{"formula": "TaN", "sg": "P-6m2", "case": "Cr on Ta's site", "xc": "optB86b-vdW on r2SCAN geometries", "remark": "not checked against measurements", "solution energy of Cr relative to bulk Cr and bulk Ta [eV]": 2.02}
{"formula": "VC", "sg": "Fm-3m", "case": "O trapped at a vacancy of C, O next to 6 V, including the vacancy's formation, O taken from H2O with release of H2, removed C referred to the pure element", "xc": "r2SCAN+rVV10 on rescaled r2SCAN geometries", "remark": "not checked against measurements; run without spin, though r2SCAN would give the crystal moments", "E_sol (no ZPE) [eV]": -0.99, "solution energy including r2SCAN zero-point energy [eV]": -1.23}
{"formula": "hexagonal NbSi2", "sg": "P6222, #180", "case": "rhodium-for-silicon substitution, rich limits set by the pure elements or spontaneous vacancies, ignoring other compounds", "xc": "optB86b-vdW on r2SCAN geometries", "remark": "not checked against measurements", "solution energy of Rh under Nb-rich conditions, relative to bulk Rh [eV]": 0.29, "solution energy of Rh under Si-rich conditions, relative to bulk Rh [eV]": 1.09}
{"formula": "orthorhombic IrSi", "sg": "Pnma, #62", "case": "osmium-for-iridium substitution", "xc": "r2SCAN", "remark": "not checked against measurements", "solution energy of Os relative to bulk Os and bulk Ir [eV]": 0.95}
{"formula": "RhSi", "sg": "Pnma", "case": "Sb on Si's site, rich limits set by the pure elements or spontaneous vacancies, ignoring other compounds", "xc": "RPBE on r2SCAN geometries", "remark": "not checked against measurements", "solution energy of Sb under Rh-rich conditions, relative to bulk Sb [eV]": -0.17, "solution energy of Sb under Si-rich conditions, relative to bulk Sb [eV]": 1.41}
{"formula": "tetragonal Ta4N3", "sg": "I4/mmm, #139", "case": "magnesium in an interstitial position, vacancy-ordered rock-salt structure", "xc": "optB86b-vdW on r2SCAN geometries", "remark": "not checked against measurements", "solution energy of Mg relative to bulk Mg [eV]": 7.63}
{"formula": "a-C:H (36% H) containing one added Rh atom", "case": "charge -1, Fermi level at mid-gap, mean over cells' lowest sites", "xc": "HSE06 on r2SCAN geometries", "remark": "not checked against measurements; the glass is a bond-switching model; the glass settled further in some cells", "solution energy relative to a free Rh atom [eV]": -2.40}
{"formula": "Fe dissolved interstitially in low-k organosilicate glass (SiCOH) with two CH3 groups for every three Si", "case": "charge +2, Fermi level at mid-gap, mean over cells' lowest sites", "xc": "PBEsol on r2SCAN geometries", "remark": "not checked against measurements; the glass is a bond-switching model", "E_sol (ref. bulk Fe) [eV]": 4.94, "solution energy relative to a free Fe atom [eV]": -0.71}
{"formula": "Ti2N", "sg": "P42/mnm", "case": "Cl trapped at a vacancy of N, Cl next to 6 Ti, including the vacancy's formation, Cl taken from Cl2 gas, removed N referred to the pure element", "xc": "r2SCAN", "remark": "not checked against measurements", "E_sol (no ZPE) [eV]": 4.15, "ZPE-corrected solution energy [eV]": 4.21}
{"formula": "interstitial Ru in amorphous GeSe", "case": "charge +3, Fermi level at mid-gap, mean over cells' lowest sites", "xc": "DD-PBE0 on r2SCAN geometries", "remark": "not checked against measurements; a learned potential made the glass; charge or spin leaves the guest in some cells; an electronic state is unsure", "solution energy relative to a free Ru atom [eV]": -5.55}
{"formula": "tetragonal TiTaN2", "sg": "I41/amd, #141", "case": "oxygen in an interstitial position, most stable site, O next to 2 Ti and 2 Ta and 4 N, O taken from O2 gas", "xc": "r2SCAN+rVV10 on rescaled r2SCAN geometries", "remark": "not checked against measurements; the real crystal is probably full of vacancies, unlike this ideal one", "E_sol (no ZPE) [eV]": 0.69, "solution energy including r2SCAN zero-point energy [eV]": 0.77}
{"formula": "hexagonal Ti5Si3", "sg": "P63/mcm, #193", "case": "gallium-for-silicon substitution, rich limits set by the pure elements or spontaneous vacancies, ignoring other compounds", "xc": "RPBE on r2SCAN geometries", "remark": "not checked against measurements", "solution energy of Ga under Ti-rich conditions, relative to bulk Ga [eV]": -1.12, "solution energy of Ga under Si-rich conditions, relative to bulk Ga [eV]": 0.89}